Ba7Pd2In2 (Cmmm, orthorhombic) | r²SCAN | electric field gradient (EFG) Vzz at palladium nuclei -4.40 ×10²¹ V/m² | asymmetry parameter η of the Pd EFG tensor 0.11 | abs(CQ) for Pd 70.1 MHz | highest Pd NQR frequency 21.0 MHz | electric field gradient (EFG) Vzz at indium nuclei 5.31 ×10²¹ V/m² | asymmetry parameter η of the In EFG tensor 0.85